Task: estimate the DFT (PBEsol) result for CaEuPBr in P2/m.
Answer: average distance d_avg from Eu to the 6 nearest atoms 2.987 angstrom and average distance d_avg from Ca to the 6 nearest atoms 2.991 angstrom